{"formula": "an O vacancy holding one H in amorphous In2O3 (in cells of 150 atoms)", "case": "mean over sites, Fermi level at the conduction band minimum, against ½O2 and ½H2", "xc": "DD-PBE0", "remark": "a learned potential made the glass; not checked against measurements", "E_form, charge state +1 [eV]": 2.53}
{"formula": "ferromagnetic Co(0001) with subsurface interstitial H", "case": "hydrogen overlayer of 10.5 atoms/nm² (5 per cell), most loosely bound atom at its most stable interstitial site within a depth of 2.15 Å, others left adsorbed", "xc": "rev-vdW-DF2", "remark": "this method missed its lab check on pure metals", "energy referenced to hydrogen adsorbed on the surface [eV]": 0.64}
{"formula": "the reaction CH3CH2I* → CH3CHI* + H* on Ru(0001) precovered with 5.9 Cl per nm²", "case": "1.02 nm² cell", "xc": "harmonic transition-state theory on RPBE//rev-vdW-DF2", "remark": "the barrier may be too high, as the path starts above the reactants' lowest state", "log10 k_fwd (s⁻¹) at 200 °C": -1.9, "log10 k_fwd (s⁻¹) at 300 °C": 0.6, "log10 k_fwd (s⁻¹) at 400 °C": 2.3, "log10 of the backward rate constant in site⁻¹ s⁻¹ at 300 °C and unit coverages": 8.4}
{"formula": "amorphous SiO2 with 1.4 free OH groups per square nanometre", "case": "reaction Si* + 4 Hhfac(g) → Si vacancy holding 4 H + Si(hfac)4(g) at a top Si atom (originally bonded to 4 O), surface unit cell of 1.45 nm²", "xc": "rev-vdW-DF2//r2SCAN+rVV10", "remark": "r2SCAN+rVV10 missed its lab check on which materials etch; a state may be metastable; another Si also takes a fifth neighbour, which the equation doesn't show; one patch of a glass that a learned potential made; the site is in a strained three-membered ring; the surface is metastable, as it has a lower form", "total reaction energy per atom removed [eV]": -1.13}
{"formula": "amorphous oxide with a metal composition of In:Ga:Zn = 1:2:1", "case": "O atom (bonded to 3 In; 3.09 Å from the defect) at an O vacancy holding one H (charge +1; as H on metal; the missing O was bonded to 2 In, 1 Ga and 1 Zn; nearest metals Zn at 2.0 Å, In at 2.2 Å, In at 2.3 Å, Ga at 2.5 Å and In at 3.3 Å)", "xc": "DFT (r2SCAN)", "remark": "such values missed their lab check; a learned potential made the glass", "¹⁷O NMR quadrupolar coupling parameter C_Q [MHz]": 5.14, "quadrupolar asymmetry parameter ηQ": 0.53}
{"formula": "β-Si3N4(0001) (NH2: 6.0/nm², NH: 6.0/nm²)", "case": "reaction Al-N-H* + SiH2I2 → Al-N-SiH2I* + HI (next cycle's ligand exchange; following N-H* + AlMe3 → N-AlMe2* + CH4 and then N-AlMe2* + NH3 → N-AlMe(NH2)* + CH4 and then N-AlMe(NH2)* + NH3 → N-Al(NH2)2* + CH4; the grafted Al is bonded to one N and two NH2 of the surface), 1.50 nm² surface cell", "xc": "r2SCAN+rVV10", "remark": "not checked against measurements", "reactant adsorption energy (negative if bound) [eV]": -1.69, "E_rxn (non-interacting reactants to non-interacting products) [eV]": -0.25, "overall reaction energy at the most favourable site found (isolated reactants → isolated products) [eV]": -0.37, "reaction energy ΔE from non-interacting reactants to adsorbed products, desorption not included [eV]": -1.56, "energy change on desorption of the product molecule (adsorbed → gas) [eV]": 1.31}
{"formula": "AsGa", "case": "S–vacancy complex (S(As)–Vac(Ga)), charge 0, spin 1, about Cs symmetry, nucleus: As with 4 Ga at 2.45 to 2.48 Å, 4.11 Å from the atom with the most spin, mean of 2 alike", "xc": "r2SCAN on HSE06 geometries", "remark": "the ground state is unsure; the isotropic part lacks core polarization; in a test radical the isotropic part was over 25% off the all-electron value", "⁷⁵As isotropic hfcc [MHz]": 15.5, "⁷⁵As anisotropic hyperfine constant b (A∥ = a + 2b) [MHz]": 8.26}
{"formula": "AlN", "case": "Ge–N complex (Ge(Al)–N(i)), charge -2, Cs symmetry, local vibrational mode: the highest of 2, mostly of atoms other than the defect's N", "xc": "HSE06 at r2SCAN's lattice", "ω_harm [cm^-1]": 1043}
{"formula": "lone Ni adatom at a square-microfaceted A step on Cu(111)", "xc": "RPBE", "remark": "the same calculation in r2SCAN+rVV10 missed its lab check on barriers", "terrace hopping barrier, upper terrace [eV]": 0.056, "Ed for hopping along the lower side of the step edge [eV]": 0.418, "step-descent barrier by hopping, from the upper step edge [eV]": 0.675, "Ehrlich-Schwoebel (ES) barrier, hopping mechanism, as descent saddle minus terrace saddle [eV]": 0.590, "Ea for step descent by exchange (initial state at the upper step edge) [eV]": 0.250, "EES (exchange), descent saddle relative to terrace saddle [eV]": 0.165}
{"formula": "Al2MgO4 spinel", "case": "Au atom occupying an Al lattice site", "xc": "DD-RSH-CAM", "remark": "this charge state isn't settled", "shortest Au–O separation, defect charge +2 [Å]": 1.95, "Au displacement from the ideal lattice site, charge state +2 [Å]": 0.01, "shortest Au–O separation, defect charge +1 [Å]": 1.98, "Au displacement from the ideal lattice site, charge state +1 [Å]": 0.00, "shortest Au–O separation, defect charge 0 [Å]": 1.98, "Au displacement from the ideal lattice site, charge state 0 [Å]": 0.00}
{"formula": "GaN:Zr (P63mc, [Zr] = 1.2×10²¹ cm⁻³, 2.78% of Ga sites)", "case": "periodically doped with neutral impurities, r2SCAN cell parameters from before doping, excluding SOC", "xc": "DFT (r2SCAN)", "remark": "the same calculation in HSE06 missed its lab check", "ΔEBM (pristine host, rigid-band model, equal electron density) [eV]": 1.526, "electron effective mass from the plasma frequency (undoped host, rigid bands, same n) [m0]": 0.463, "unscreened intraband plasma energy ħω_p of the dopant-free host with the Fermi level rigidly shifted to the same electron density [eV]": 1.91}
{"formula": "wurtzite GaN", "sg": "P63mc", "case": "interstitial Cl, charge +1", "xc": "hybrid DFT (HSE06)", "remark": "rough, as a distortion around the defect is nearly unstable", "k_stretch(Cl–N) for the nearest N [eV/Å²]": 23.9, "k_stretch(Cl–Ga) for the nearest Ga [eV/Å²]": 10.8, "bond-stretching force constant between chlorine and its 2nd closest gallium atom [eV/Å²]": 6.6, "bond-stretching force constant between chlorine and its 2nd closest nitrogen atom [eV/Å²]": 4.0}
{"formula": "gaseous FeO(OH)", "case": "name: hydroxooxoiron", "xc": "G0W0@ωB97X-D3(BJ)//ωB97X-D3(BJ)", "remark": "not checked against measurements; a ground state's spin is unsure", "BE of occupied level 13 (levels counted from the highest, degeneracies grouped) [eV]": 17.5, "BE of occupied level 14 (levels counted from the highest, degeneracies grouped) [eV]": 26.8, "BE of occupied level 15 (levels counted from the highest, degeneracies grouped) [eV]": 28.6, "BE of occupied level 16 (levels counted from the highest, degeneracies grouped) [eV]": 30.2}
{"formula": "yttrium-doped Hf0.5Zr0.5O2, antipolar orthorhombic phase (Pbca), 12.5% of cation sites doped, 3.12% of oxygen sites vacant as compensation", "case": "on a (111) polar-phase template at +2% epitaxial strain, in its own energetically favored orientation, one Hf14Zr14Y4O62 quasirandom configuration", "xc": "r2SCAN+rVV10", "remark": "not checked against measurements; the polar phase is strongly distorted", "total energy relative to the ferroelectric orthorhombic (Pca2_1) film [meV per formula unit]": -8.8}
{"formula": "polar orthorhombic ZrO2 (space group Pca2₁)", "case": "film orientation (101), biaxial strain -1%, switching mode uniform, path via tetragonal", "xc": "DFT-LDA", "remark": "not checked against measurements", "ferroelectric switching barrier [meV per formula unit]": 42.8, "Ps = ΔP/2 along the c axis [μC cm⁻²]": 58.8}
{"formula": "zinc-blende ZnS(110) slab bearing two intact H2S, one SH and one H for every three surface Zn atoms", "case": "band of the symmetric S-H stretch of hydrogen-bonded SH2 bonded to Zn (one mode per cell) at the reacting site after the step S-H* + MoO2Cl2 → S-MoO2Cl* + HCl, 1.2 nm² supercell", "xc": "r2SCAN+rVV10", "remark": "not checked against measurements; the product may have lower forms", "surface-normal component of the infrared intensity per cell [km/mol]": 4.4}
{"formula": "I/Si(100), coverage 6.8 I nm⁻², adsorbed on the clean p(2×2) buckled-dimer reconstruction", "case": "removal of one surface atom as SiI4(g), surface unit cell of 1.18 nm²", "xc": "RPBE//r2SCAN+rVV10", "remark": "not checked against measurements; an upper bound", "E_rem, lowest value among the sites found, any ligands sourced from the surface [eV]": 3.13}
{"formula": "amorphous oxide with a metal composition of In:Ga:Zn = 2:3:1", "case": "O atom (bonded to 2 In, 1 Ga and 1 Zn; 2.97 Å from the defect) at an O vacancy (charge +2; the missing O was bonded to 1 In and 2 Ga; nearest metals Ga at 2.2 Å, In at 2.2 Å, Ga at 2.8 Å, Zn at 3.0 Å and In at 3.1 Å)", "xc": "LAK on r2SCAN geometries", "remark": "such values missed their lab check; a learned potential made the glass", "¹⁷O NMR quadrupolar coupling parameter C_Q [MHz]": -3.31}
{"formula": "isolated slab of 6 cation layers cleaved from bulk Fm-3m fluorite CeO2 parallel to (100)", "case": "top and bottom surfaces each with 1 × (3 O exchanged for 2 N) per 29 Å² cell", "xc": "r2SCAN+rVV10", "remark": "not checked against measurements", "mean surface M–(μ_4-N) bond distance [Å]": 2.30, "mean QTAIM charge of surface N with 4 nearest-neighbour cations [e]": -1.38, "mean surface M–(μ_2-O) bond distance [Å]": 2.18, "mean QTAIM charge of surface O with 2 nearest-neighbour cations [e]": -1.20, "mean surface M–(μ_4-O) bond distance [Å]": 2.36, "mean QTAIM charge of surface O with 4 nearest-neighbour cations [e]": -1.23}
{"formula": "polar orthorhombic (Pca21) ZrO2 with V on 3.12% of the cation sites and N on 1.56% of the anion sites", "case": "stress-free, one quasi-random Zr31VO63N cell, uniform polarization reversal with the polar and spacer layers swapping roles", "xc": "HSE06 on r2SCAN+rVV10 geometries", "remark": "not checked against measurements", "ferroelectric switching barrier [meV per formula unit]": 37.5}
{"formula": "zincblende Al0.67Sc0.33N with 2.08% of the cations replaced by Zn and 2.08% of the anions by O", "case": "fully relaxed, single Al31Sc16ZnN47O SQS", "xc": "r2SCAN+rVV10", "Bader charge of Al (average) [e]": 2.48, "Bader charge of Sc (average) [e]": 1.87, "Bader charge of Zn (average) [e]": 1.05, "Bader charge of N (average) [e]": -2.26, "Bader charge of O (average) [e]": -1.51}
{"formula": "amorphous Ga2O3", "case": "Ga atom (bonded to 4 O; 3.40 Å from the defect) at interstitial H (charge -1; as a hydroxyl; nearest metals Ga at 2.4 Å, Ga at 2.5 Å, Ga at 2.8 Å, Ga at 3.0 Å and Ga at 3.0 Å)", "xc": "DFT (r2SCAN)", "remark": "not checked against measurements; a learned potential made the glass; metals trap two of the electrons; includes a lasting rearrangement of the glass; without the cell's charged background, about 0.2 eV higher per unit of positive charge; with the core hole its sign may differ", "initial-state contribution to the Ga 1s binding energy shift from the average over Ga atoms in the defect-free film [eV]": 0.30, "initial-state Ga 1s core-level binding energy shift relative to the same atom in the defect-free structure [eV]": -0.06}
{"formula": "zinc-blende CdS", "sg": "F-43m", "case": "Ru in an interstitial position, at the chemical-potential limit giving the lowest formation energy, Δμ(Ru) = 0 eV (elemental reference)", "xc": "r2SCAN with HSE06 band edges", "remark": "a lower state may be missing; not checked against measurements", "formation energy in the -1 charge state with the Fermi level at the valence band maximum [eV]": 6.77}
{"formula": "Mn5 cluster on Ti(0001)", "case": "lowest-energy structure found, unreacted with the surface", "xc": "DFT (PBEsol)", "remark": "the same calculation in r2SCAN+rVV10 missed its lab check; includes a change of the slab's own moment; a larger cell may hold a lower, longer shape; rests on an intact structure that is metastable against reacting with the surface; the program warned about an electronic state; the slab's magnetism may be an artefact", "single-atom removal energy, referenced to an isolated adatom on the surface [eV]": 0.55}